DFT results

HSE06 on r2SCAN geometries predicts that an O atom (bonded to 2 Ga and 1 Zn; 3.48 Å from the defect) at interstitial H (charge +1; as a hydroxyl; nearest metals Ga at 2.4 Å, Zn at 2.5 Å, Ga at 2.7 Å, Ga at 3.4 Å and Zn at 3.5 Å) in reduced-density amorphous InGaZnO4 (ρ = 5.24 g cm⁻³) (remark: such values missed their lab check; a learned potential made the glass) has a ¹⁷O quadrupole coupling C_Q (eQV_zz/h) of 5.85 MHz.